CdInSbSe (space group R3m, No. 160), conduction electrons by HSE06 + spin-orbit coupling -> Seebeck coefficient at 900 K (doping 1e+18 per cm³) -92 μV/K, Seebeck coefficient at 900 K (doping 1e+19 per cm³) -140 μV/K